Computed values

When Ge at the Zr position next to Ge at the Zr position in m-zirconium dioxide (ground-state configuration in each charge state) is calculated with r2SCAN meta-GGA (remark: not checked against measurements), the (0/2-) charge transition level above the VBM is 3.00 eV, the pressure derivative of the (0/-2) level position above the valence-band maximum is 32 meV/GPa and the ∂(E_CBM − ε(0/-2))/∂P is -31 meV/GPa.

We ran r2SCAN meta-GGA on an In atom (bonded to 5 O; 3.51 Å from the defect) at an O vacancy (charge +2; the missing O was bonded to 2 In and 2 Zn; nearest metals In at 2.4 Å, In at 2.5 Å, Zn at 2.6 Å, Zn at 2.6 Å and Zn at 3.4 Å) in a-In-Zn-O (cation ratio In:Zn = 1:5) (remark: such values missed their lab check, which had only other elements; a learned potential made the glass) and found that its indium-115 quadrupolar coupling C_Q is 247 MHz and its asymmetry parameter η of the electric field gradient tensor is 0.65.

When the Pd–vacancy pair in bcc niobium (in the energetically most favorable arrangement on its migration route) is calculated with GGA-PBEsol (remark: this method missed its lab check), the P_min, lowest principal value of the elastic dipole tensor P_ij (P > 0 for expansion) is -13.6 eV, the intermediate eigenvalue of the elastic dipole tensor (positive for lattice expansion) is -13.6 eV and the P_1 (elastic dipole principal values ordered P_1 ≥ P_2 ≥ P_3, positive for dilatation of the crystal) is -11.3 eV.

When a single Cl atom inserted into amorphous Ru70Ta30 (average over simulation cells, zero-point energy not included) is calculated with PBEsol on rescaled r²SCAN geometries (remark: not checked against measurements; a most stable site has a host atom moved to another place, and a lower one may have been missed; a learned potential made the glass), the incorporation energy per atom at the most stable site (Cl2 gas reference) is 0.71 eV.

When a C atom (in C9H21O3Ti; bonded to 3 H and C; one of 6 alike) of the adsorbed product of the step O-H* + Ti(OiPr)4 → O-Ti(OiPr)3* + iPrOH on (OH + H)/Ge(100)-(2×1) (one pair per dimer, all OH on one side of the row) (coverage 0.78 × 10¹⁴ cm⁻²) is calculated with r²SCAN+rVV10 (remark: the product may have lower forms), the bond distance R(C–H) is 1.09 Å, the d(C–C) is 1.52 Å and the perpendicular height above the outermost heavy atom of the adsorbate-free substrate is 2.6 Å.

When an ordered alloy with beryllium at a site fraction x = 1/8 on the indium sublattice of indium phosphide (No. 216) (charge-neutral In7BeP8 cell with F-43m symmetry, sheared on the (111) plane in the [11-2] direction, remaining stresses relaxed to zero) is calculated with RPBE (remark: not checked against measurements; earlier instabilities weren't tested), the solute-induced relative change in the ideal shear strength (ISS) of the host is 3.2 %.

When the reaction 5 Mo(C6H6)2(g) + Si3H8(g) -> Mo5Si3(s) + 10 C6H6(g) + 4 H2(g), per formula unit of Mo5Si3 is calculated with CCSD(T) with measured sublimation enthalpies and rev-vdW-DF2's formation energy of the solid, the enthalpy change of the reaction at 298 K is -12.37 eV.

We ran transition-state theory on HSE06-D3(BJ)//r²SCAN+rVV10 with a CCSD(T) cluster correction on the etch step (*O)2SiF(OH) + HF(g) + NH3(g) → (*O)2SiF2 + H2O(g) + NH3(g) (HF replacing OH, with NH3 as the proton's relay) on hydroxylated (0001) surface of α-quartz SiO2 with 9.7 geminal Si-OH groups per nm² (simulation box with 1.44 nm² in-plane area) (remark: r2SCAN+rVV10 missed its lab check on barriers; a higher saddle may lie on the way; a proton is already shared or passed in the adsorbed state; the products lie above the transition state; the saddle covers only a later part of the step; the saddle may be that of another motion; this method's largest rise lies between other states) and found that its log10 k (k in s⁻¹, reaction from the adsorbed state, 25 °C) is 3.8, its log10 k (k in s⁻¹, reaction from the adsorbed state, 250 °C) is 8.4 and its log10 k (k in s⁻¹, reaction from the adsorbed state, 600 °C) is 10.9.

We ran r²SCAN+rVV10 on the band of the Hf-O stretch of OH bonded to Hf and In (mixed with the In-O stretch of OH bonded to Hf and In; one mode per cell) at the reacting site after the step O-HfCl3* + H2O → O-HfCl2(OH)* + HCl (earlier: HfCl4 binds at O-H and loses Cl as HCl) on amorphous InGaZnO4 slab bearing 6.9 OH per square nanometer of surface (computational cell 1.2 nm² in area) (remark: such values missed their lab check in r2SCAN+rVV10; one small patch, and a learned potential made the glass; other bonds also changed, which the equation doesn't show; the product may have lower forms; less sure, as it couples to atoms that were held) and found that its harmonic frequency is 358 cm^-1 and its harmonic frequency with H replaced by D is 362 cm^-1.

When a C atom (in C5MoO5; bonded to O and Mo, and to 3 Ni of the surface; one of 3 alike) of reacted Mo(CO)6 (split into C5MoO5 (on Ni) and CO (on Ni)) on clean Ni(111) surface (coverage 1.20 × 10¹⁴ cm⁻²) is calculated with RPBE ΔSCF on r²SCAN+rVV10 geometries (remark: not checked against measurements; other products may be lower), the C 1s core-level shift (work function of the adsorbate-free surface added) with respect to C bound to O and Mo in gaseous molybdenum hexacarbonyl is -2.97 eV.

When an ordered monolayer of the thiol C10H5F17S (R-SH → RS* + ½ H2, R = 1H,1H,2H,2H-perfluorodecyl) on bare WC(0001), ending in W (areal density 2.28 nm⁻², 1-molecule supercell) is calculated with r²SCAN+rVV10 on rev-vdW-DF2 geometries (remark: this kind of calculation missed its lab check; such changes were mostly too negative), the work function change upon coating is -1.03 eV.

We ran r²SCAN-D4//ωB97X-D3(BJ) on the gas-phase dissociative ionization e⁻ + Ru(CO)2(tBu-dad) → Ru(CO)2⁺ + tBu-dad + 2 e⁻ (tBu-dad: 1,4-di-tert-butyl-1,4-diazabutadiene) (remark: not checked against measurements; a ground state's spin is unsure) and found that its thermochemical threshold E_th(0 K) is 10.64 eV.

When the reaction [Co(H2O)6]²⁺ + C5H7NO4²⁻ ⇌ [Co(C5H7NO4)(H2O)3] + 3 H2O in aqueous solution (ligand, in any protonation state: L-glutamate) is calculated with ωB97M-V/C-PCM//B3LYP-D4 with no outer waters (remark: the same calculation in ωB97M-V/SMD missed its lab check), the log10 of the complex formation constant at 25 °C is 27.7.

We ran LAK ΔSCF on r²SCAN geometries on an O atom (neighbours Ga at 1.83 Å (which has 4 O), Ga at 1.87 Å (4 O), Zn at 1.94 Å (3 O); 2.61 Å from the defect) at interstitial H (charge -1; as H on metal; nearest metals Zn at 1.6 Å, Zn at 1.7 Å, Zn at 2.8 Å, Ga at 3.0 Å and Zn at 3.1 Å) in a-Ga-Zn-O (cation ratio Ga:Zn = 2:1) (remark: not checked against measurements; a learned potential made the glass; usually not the lowest form at this charge; without the cell's charged background, about 0.2 eV higher per unit of positive charge) and found that its O 1s core-level shift (CLS) from the mean O binding energy in the pristine film is 0.12 eV.

We ran HSE06 on r²SCAN geometries on a Ga atom (bonded to 4 O; 1.76 Å from the defect) at an O vacancy (charge +2; the missing O was bonded to 2 In and 1 Ga; nearest metals Ga at 1.8 Å, In at 2.4 Å, In at 2.6 Å, Zn at 3.2 Å and In at 3.5 Å) in non-crystalline In–Ga–Zn oxide with [In]:[Ga]:[Zn] = 5:1:6 (remark: such values missed their lab check; a learned potential made the glass) and found that its C_Q(⁷¹Ga) is -15.2 MHz.

When an In atom (bonded to 6 O; 3.84 Å from the defect) at an O vacancy holding one H (charge -1; as H on metal; the missing O was bonded to 2 In and 1 Ga; nearest metals Ga at 1.7 Å, In at 1.8 Å, In at 2.2 Å, Ga at 3.1 Å and Ga at 3.4 Å) in non-crystalline In–Ga–Zn oxide with [In]:[Ga]:[Zn] = 3:2:1 is calculated with r2SCAN meta-GGA (remark: such values missed their lab check, which had only other elements; a learned potential made the glass; it may ionize in a larger cell; metals trap two of the electrons, and in HSE06 such forms are almost never as stable as charge +1), the indium-115 quadrupolar coupling C_Q is -131 MHz and the asymmetry parameter η of the electric field gradient tensor is 0.33.